Task: estimate the harmonic transition-state theory on r2SCAN+rVV10//rev-vdW-DF2 result for the surface step BH₃* + Cl* → BH₂* + HCl* on an Mo(110) slab carrying 5.3 preadsorbed Cl atoms per nm² (1.12 nm² cell) (remark: the same calculation in rev-vdW-DF2 missed its lab check on clean surfaces' barriers; the layer rearranges into a higher form than its reference, and a lower one may exist; an adsorbed state may be short-lived).
Answer: base-10 logarithm of the per-site reverse rate constant in s⁻¹ at 300 °C and unit coverages 10.3

Q: What does harmonic transition-state theory on r2SCAN+rVV10//rev-vdW-DF2 give for the elementary step H₂* → 2H* on Ru(0001) in the presence of 1.9 acac* per nm² (1.59 nm² cell, acac: acetylacetonate) (remark: the same calculation in rev-vdW-DF2 missed its lab check on clean surfaces' barriers)?
A: The base-10 logarithm of the per-site reverse rate constant in s⁻¹ at 300 °C and unit coverages is 5.7 and the log10 of the unblocked reaction probability per gas-surface encounter at 300 °C (no blocking by the layer) is 0.0.

Task: estimate the harmonic transition-state theory on RPBE//rev-vdW-DF2 result for CH₃CH₂CH₂CH₃* dissociation to CH₃CH₂CH₂CH₂* + H* over the hexagonal MoSi₂(101̄1) surface with Si termination.
Answer: base-10 logarithm of the per-site reverse rate constant in s⁻¹ at 300 °C and unit coverages -1.2 and base-10 logarithm of the reactive sticking coefficient at 300 °C -19.3